Computed values

At the PBEsol+DMFT level, Nb2W [I4/mmm] shows a largest lasting moment of a d shell in the paramagnet of 0.000 μB, a largest instantaneous moment of a d shell of 1.723 μB and a mass enhancement of the quasiparticles of 1.065.
At the PBEsol+DMFT level, IrRu5Cr2 [I4/mmm, #139] (remark: not the ground state) shows a largest lasting moment of a d shell in the paramagnet of 0.581 μB, a largest instantaneous moment of a d shell of 2.154 μB and a mass enhancement of the quasiparticles of 1.356.
At the PBEsol+DMFT level, theta-MnN (+0.8% equibiaxial strain in (001)) shows a largest lasting moment of a d shell in the paramagnet of 3.739 μB and a largest instantaneous moment of a d shell of 3.910 μB.
At the PBEsol+DMFT level, VMo2 [Cmcm] shows a largest lasting moment of a d shell in the paramagnet of 0.111 μB, a largest instantaneous moment of a d shell of 1.844 μB and a mass enhancement of the quasiparticles of 1.162.
At the PBEsol+DMFT level, VTaZrSi6 [P2, #3] shows a largest lasting moment of a d shell in the paramagnet of 0.168 μB, a largest instantaneous moment of a d shell of 1.855 μB and a mass enhancement of the quasiparticles of 1.104.
At the PBEsol+DMFT level, alpha-Ti [P63/mmc] (+1% biaxial strain in the (10-10) plane) shows a largest lasting moment of a d shell in the paramagnet of 0.140 μB, a largest instantaneous moment of a d shell of 1.678 μB and a mass enhancement of the quasiparticles of 1.208.
According to PBEsol+DMFT, AlRh2B2 [I4/mmm, #139] has a largest lasting moment of a d shell in the paramagnet of 0.057 μB, a largest instantaneous moment of a d shell of 1.212 μB and a mass enhancement of the quasiparticles of 1.069.
According to PBEsol+DMFT, Pt2Co [C2/m, #12] has a largest lasting moment of a d shell in the paramagnet of 1.302 μB, a largest instantaneous moment of a d shell of 1.807 μB and a mass enhancement of the quasiparticles of 2.340.
According to PBEsol+DMFT, NbCo2Si2 [Fmmm, #69] has a largest lasting moment of a d shell in the paramagnet of 0.105 μB, a largest instantaneous moment of a d shell of 1.737 μB and a mass enhancement of the quasiparticles of 1.264.
According to PBEsol+DMFT, Sn6AuNi5 [R-3, #148] has a largest lasting moment of a d shell in the paramagnet of 0.071 μB, a largest instantaneous moment of a d shell of 0.975 μB and a mass enhancement of the quasiparticles of 1.201.
At the PBEsol+DMFT level, Ni2ZrSi2 [I4/mmm, #139] (under 10 GPa pressure) shows a largest lasting moment of a d shell in the paramagnet of 0.053 μB, a largest instantaneous moment of a d shell of 0.958 μB and a mass enhancement of the quasiparticles of 1.134.
According to PBEsol+DMFT, Ta3Nb [Cmcm] has a largest lasting moment of a d shell in the paramagnet of 0.121 μB, a largest instantaneous moment of a d shell of 1.732 μB and a mass enhancement of the quasiparticles of 1.028.
According to PBEsol+DMFT, Cu2NiSiO4 [P2/m] (-1.6% uniaxial strain along [001]) has a largest lasting moment of a d shell in the paramagnet of 1.867 μB and a largest instantaneous moment of a d shell of 1.905 μB.
According to PBEsol+DMFT, NiSr2P [Amm2, #38] (in the Ca2NiP lattice) has a largest lasting moment of a d shell in the paramagnet of 0.050 μB, a largest instantaneous moment of a d shell of 0.867 μB and a mass enhancement of the quasiparticles of 1.045.
At the PBEsol+DMFT level, MoAs [P-6m2] shows a largest lasting moment of a d shell in the paramagnet of 0.043 μB, a largest instantaneous moment of a d shell of 1.747 μB and a mass enhancement of the quasiparticles of 1.117.
According to PBEsol+DMFT, PtCo2Ni [P4/mmm, #123] has a largest lasting moment of a d shell in the paramagnet of 1.346 μB, a largest instantaneous moment of a d shell of 1.804 μB and a mass enhancement of the quasiparticles of 3.373.